First-principles data

amorphous HfO<sub>2</sub> surface with an OH density of 6.7 nm⁻², reaction C5H7O2* + H* → Hacac at a full inhibitor layer of acetylacetone (enol) (bound by Hacac + OH* → C5H7O2* + H2O; 3.3 per nm²), slab cell with a surface area of 1.19 nm²; transition-state theory on r2SCAN+rVV10 (remark: this method missed its lab check on layers' densities and losses; one patch of a glass that a learned potential made); Arrhenius activation energy for the forward reaction (250 °C): 1.55 eV; forward log10 A (A in s⁻¹, 250 °C): 13.5; common logarithm of the forward-reaction rate coefficient in s⁻¹ at 250 °C: -1.4; base-10 logarithm of the reverse rate coefficient in s⁻¹ at 250 °C: 8.4; E<sub>a</sub>,des of the gaseous product at 250 °C (Arrhenius): 1.52 eV; log10 of the attempt frequency for desorption of the volatile product in s⁻¹ at 250 °C: 18.3
B-tantalum(V) oxide, Pt incorporated on the Ta sublattice; DD-RSH-CAM; nearest-neighbour Pt–O distance, charge state +3: 1.90 Å; distance of the Pt atom from the lattice site, charge +3: 0.21 Å; nearest-neighbour Pt–O distance, charge state +2: 1.90 Å; distance of the Pt atom from the lattice site, charge +2: 0.21 Å; nearest-neighbour Pt–O distance, charge state +1: 1.91 Å; distance of the Pt atom from the lattice site, charge +1: 0.20 Å